PET-MAD-S 1.6 (machine-learned potential) predicts that Hg3SnS4 in Pm-3m has an incompressibility of 69 GPa.
PET-OMat-S+D3(BJ) (machine-learned potential) predicts that wurtzite HgTe (on the lattice of CdTe) has an incompressibility of 44 GPa. In the lab, unstrained HgTe (zincblende, F-43m) shows a bulk modulus of 43 GPa.
GFN1-xTB (tight binding) predicts that hexagonal diamond Sn has an incompressibility of 58 GPa. Measurements on Sn (I41/amd) find a bulk modulus of 52 GPa.
MACE-MPA-0 (machine-learned potential) predicts that Si3C2Sn in P3m1 has an incompressibility of 111 GPa.
PET-MAD-S 1.6 (machine-learned potential) gives Mg4SSe2Te in R3m an incompressibility of 46 GPa.
PET-OMat-S (machine-learned potential) gives the U-Ni-Bi compound UNiBi2 in P4/nmm (remark: not the ground state) an incompressibility of 69 GPa.
PET-MAD-S 1.6 (machine-learned potential) predicts that BaAgCl6 (barium silver chloride) in C2/m has an incompressibility of 29 GPa.
DFT (PBEsol) gives Mn5Ge (manganese germanide) in P-62m an incompressibility of 283 GPa.
r²SCAN+D3(BJ) gives Kr in Fm-3m (at 4 GPa) an incompressibility of 24 GPa. Experiment gives Kr (fcc, Fm-3m) at ambient pressure a bulk modulus of 3.5 GPa (0 K, adiabatic).
SevenNet-l3i5 (machine-learned potential) gives the Zr-Mn-Pt compound Zr2MnPt9 in P4/mmm an incompressibility of 212 GPa.
PET-OMat-S (machine-learned potential) predicts that SnGe14Si in P3m1 has an incompressibility of 54 GPa.
DFT (PBEsol) predicts that Zr6CBi in R-3 (on the lattice of Zr6CSb) has an incompressibility of 117 GPa.
DFT (PBEsol) predicts that the Ta-Hf compound TaHf7 in I4/mmm (on the lattice of TaNb7) has an incompressibility of 194 GPa.
MACE-MPA-0 (machine-learned potential) gives U2PtC2 (uranium platinum carbide) in I4/mmm an incompressibility of 162 GPa.
HSE06 hybrid DFT predicts that BaSrZnLaTe4 in P2/m has an incompressibility of 29 GPa.
HSE06 hybrid DFT gives CuCd2AlTe4 (copper cadmium aluminum telluride) in I-42m an incompressibility of 44 GPa.
PET-OMat-S (machine-learned potential) predicts that the Ag-Cu compound Ag3Cu4 in I4/mmm has an incompressibility of 111 GPa.
PET-OMat-S (machine-learned potential) gives Sr3SiH2 in Cmcm an incompressibility of 29 GPa.
rVV10 predicts that C2N2Se3 in Pnma (on the lattice of C2N2S3) has an incompressibility of 31 GPa.
PET-OMat-S (machine-learned potential) gives Sc9In2GaN3 (scandium indium gallium nitride) in P-3m1 an incompressibility of 106 GPa.
HSE06 hybrid DFT gives Ba6ZrO8 (barium zirconium oxide) in Fm-3m an incompressibility of 80 GPa.
PET-OMat-S (machine-learned potential) predicts that Co3PtCu3 in Imm2 has an incompressibility of 174 GPa.
SevenNet-0 (machine-learned potential) gives the Rh-Co-Ti compound Rh3Co4Ti in Pmm2 an incompressibility of 175 GPa.
DFT (PBEsol) predicts that Yb2FeH6 (ytterbium iron hydride) in Fm-3m has an incompressibility of 72 GPa.